{"formula": "inverse perovskite PbSr3O", "case": "neutral O vacancy (V_O), supercell size: 40 atoms, reference: pure elements", "xc": "DFT (PBEsol)", "remark": "doubtful", "defect formation energy [eV]": 6.59}
{"formula": "ordered CdS0.5Se0.5", "sg": "P3m1, No. 156", "case": "substitutional Sb on the Cd site (Sb_Cd) (next to 3 S and 1 Se), doped with 5.56% antimony", "xc": "DFT (PBE)", "lattice constant a [Å]": 4.308, "lattice constant c [Å]": 7.000, "mean distance from the doped site to its 4 nearest neighbours [Å]": 2.786, "change in volume per atom [%]": 1.546}
{"formula": "β-Si3N4", "sg": "P63/m", "case": "C substituting for N (site 1 of 2), 1 in 24", "xc": "PBE+D4", "calculated widest gap near the Fermi level [eV]": 2.803, "calculated gap between filled and empty levels [eV]": 0.885, "expt.": "undoped Si3N4 (amorphous): band gap 5.0 eV (approximate value)"}
{"formula": "ordered Ga0.75Al0.25As", "sg": "P1, No. 1", "case": "neutral As vacancy (V_As) (site 4 of 4), biaxially strained by +1% in the (001) plane ({311} in cubic notation), cell of 32 atoms, elemental reference states", "xc": "PET-OMat-S (machine-learned potential)", "defect formation energy [eV]": 3.05}
{"formula": "Mo2WTaSi8", "sg": "Pmmm, No. 47", "case": "neutral O in an interstitial position (O_i), supercell size: 24 atoms, reference: pure elements", "xc": "r2SCAN+rVV10", "remark": "doubtful: it includes the strain energy of another functional's geometry", "defect formation energy [eV]": 0.44}
{"formula": "stannite HgCu2SiTe4", "sg": "I-42m, No. 121", "case": "substitutional Al on the Si site (Al_Si), 1 of 4 replaced", "xc": "DFT-LDA", "calculated gap between filled and empty levels [eV]": 0.000}
{"formula": "Mo2NbS3Se3", "sg": "P3m1, No. 156", "case": "neutral S vacancy (V_S) (site 1 of 3), supercell size: 36 atoms, reference: pure elements", "xc": "PET-OMAD-S (machine-learned potential)", "remark": "doubtful: it includes the strain energy of another functional's geometry", "defect formation energy [eV]": 2.79}
{"formula": "IrNi2Cu", "sg": "Pmmm", "xc": "PW91", "calculated band gap [eV]": 0.00}
{"formula": "TiHfS2Se2", "case": "substitutional In on the Hf site (In_Hf) in a sheet, doped with 25% indium", "xc": "DFT (PBE)", "work function [eV]": 5.82}
{"formula": "Si2GeC", "sg": "P63mc", "case": "As substituting for C, 1 in 8", "xc": "DFT-LDA", "density of states within about 0.4 eV of the Fermi level [states/eV per atom]": 0.183}
{"formula": "Cr3V3Si2", "sg": "R32, No. 155", "xc": "r2SCAN meta-GGA", "density [g/cm³]": 6.345, "mean distance to the nearest neighbour [Å]": 2.352, "lattice constant a [Å]": 6.461, "lattice constant c [Å]": 7.925, "mean distance from V to its 14 nearest neighbours [Å]": 2.657, "mean distance from Cr to its 14 nearest neighbours [Å]": 2.656}
{"formula": "NbWSi4", "case": "(100) film, about 8 Å thick ({001} on the underlying tetragonal axes)", "xc": "DFT (PBEsol)", "density of states within about 0.2 eV of the Fermi level [states/eV per atom]": 0.577}
{"formula": "SnGePI", "sg": "Pmn21", "case": "sheet, 1 layer", "xc": "rev-vdW-DF2", "electron affinity [eV]": 4.32}
{"formula": "CdI2-type MgI2", "sg": "P-3m1", "case": "sheet, 1 layer", "xc": "DFT-LDA", "cleavage energy [J/m²]": 0.14}
{"formula": "diamond cubic Si", "sg": "Fd-3m", "xc": "HSE06 hybrid DFT", "calculated band gap [eV]": 1.16, "expt.": "band gap 1.11 eV (diamond, 298 K)"}
{"formula": "Zn2HgS2Se", "sg": "Imm2, No. 44", "case": "(100) face, 7.9 Å thick layer", "xc": "HSE06@PBE", "calculated band gap [eV]": 2.55}
{"formula": "ordered Zr0.5Ti0.5N", "sg": "R-3m, No. 166", "xc": "DFT-LDA", "lattice constant a [Å]": 3.084, "lattice constant c [Å]": 15.06}
{"formula": "AlInO3", "sg": "R3m, No. 160", "case": "(11-20) face, 8.1 Å thick layer", "xc": "DFT (PBEsol)", "electron affinity [eV]": 4.96}
{"formula": "ordered Ta0.5Nb0.5Al3", "sg": "C2/m, No. 12", "xc": "DFT (PBEsol)", "lattice constant a [Å]": 14.30, "lattice constant b [Å]": 3.826, "lattice constant c [Å]": 9.354, "β of the conventional cell [°]": 102.5}
{"formula": "α-NiS", "case": "(10-10) face, 5.9 Å thick layer", "xc": "vdW-DF-C09", "surface energy [J/m²]": 0.90}
{"formula": "ordered RbBr0.5I0.5", "sg": "P4/mmm, No. 123", "case": "neutral Rb vacancy (V_Rb) (next to 4 Br and 2 I), supercell size: 32 atoms, reference: pure elements", "xc": "PET-OMat-S (machine-learned potential)", "defect formation energy [eV]": 2.76}
{"formula": "GeSi2N4", "sg": "P21/m, No. 11", "xc": "DFT-LDA", "lattice constant a [Å]": 7.691, "lattice constant b [Å]": 2.946, "lattice constant c [Å]": 7.722, "density [g/cm³]": 4.036, "mean distance to the nearest neighbour [Å]": 1.737, "β of the conventional cell [°]": 119.6}
{"formula": "ordered Ga0.5Al0.5N", "case": "film with its surfaces parallel to the (11-20) planes, about 8 Å thick, with indium in place of the outermost gallium", "xc": "DFT-LDA", "electron affinity [eV]": 4.09}
{"formula": "R8 Ge", "xc": "DFT (PBEsol)", "density of states within about 0.2 eV of the Fermi level [states/eV per atom]": 0.130}
{"formula": "Ag4LaLi3", "sg": "Im-3m, No. 229", "xc": "DFT (PBEsol)", "density of states within about 0.4 eV of the Fermi level [states/eV per atom]": 0.455}
{"formula": "SnGe", "sg": "R-3m", "case": "(11-20) surface, 4.3 Å film, hydrogen-capped", "xc": "DFT (PBEsol)", "electron affinity [eV]": 3.48}
{"formula": "MoSeTe", "sg": "P-6m2", "xc": "rev-vdW-DF2", "calculated widest gap near the Fermi level [eV]": 0.568, "calculated gap between filled and empty levels [eV]": 0.568}
{"formula": "TaZrC2", "sg": "Pmm2, No. 25", "case": "neutral antisite Ta on the Zr sublattice (Ta_Zr) (site 1 of 3), supercell size: 24 atoms, reference: pure elements", "xc": "DFT (PBEsol)", "defect formation energy [eV]": 0.59}
{"formula": "IrPtSi2", "sg": "Pmc21", "case": "neutral Ir vacancy, 32-atom cell, from the pure elements", "xc": "vdW-DF-C09", "remark": "doubtful: it includes the strain energy of another functional's geometry", "defect formation energy [eV]": 2.41}
{"formula": "BiSb3Se2Te4", "sg": "Pm, No. 6", "xc": "HSE06@PBE", "calculated band gap [eV]": 0.42}
{"formula": "orthorhombic NiSi", "sg": "Pnma, No. 62", "case": "(001) face, 5.6 Å thick layer", "xc": "DFT (PBE)", "density of states within about 0.2 eV of the Fermi level [states/eV per atom]": 0.642}
{"formula": "ordered Ta0.5Nb0.5N", "sg": "P-6m2, No. 187", "case": "(11-20) face, 8.9 Å thick layer", "xc": "DFT (PBEsol)", "density of states within about 0.2 eV of the Fermi level [states/eV per atom]": 0.545}